DFT results

NbTa3N4O4 (space group Cm), C_N (next to 1 Nb and 1 Ta), 8.33% C substitution
functional: r²SCAN
lattice constant a: 13.11 Å
lattice constant b: 3.860 Å
lattice constant c: 6.748 Å
mean distance from the doped site to its 2 nearest neighbours: 1.996 Å
change in volume per atom: 0.658 %

ilmenite-type LiAsO3 (space group R-3), F substituting for O, 1 in 24
functional: PBEsol
remark: doubtful
substitution energy: 0.61 eV

ordered Al0.75In0.25P (space group P-43m), neutral Va_In, 32-atom simulation cell
functional: rev-vdW-DF2
remark: doubtful: the moment doesn't fit the electron count, so bands are partly filled on this k-mesh
net spin moment of the cell: 1.889 μB
largest spin moment on one atom: 0.169 μB

SnSi3Ge4 (space group P3m1), Sb substituting for Sn, 1 in 4
functional: PBEsol
density of states within about 0.4 eV of the Fermi level: 0.144 states/eV per atom

alpha-Ta, (110) slab, film thickness 9.3 Å
functional: optB88-vdW
calculated band gap: 0.00 eV
experiment: bulk Ta (Im-3m): band gap = 0 eV (a metal, no gap)

SnPb3Te2S2 (space group P4/mmm)
functional: PBEsol
calculated band gap: 0.00 eV

Sn2PbGe3Se6, sheet
functional: SevenNet-l3i5 (machine-learned potential)
energy of mixing from SnGeSe2 and PbGeSe2 as such sheets: -1.676 meV/atom

4H-SnS2 (space group P63mc), sheet, 3 layers
functional: PBE+D3(BJ)
cleavage energy: 0.33 J/m²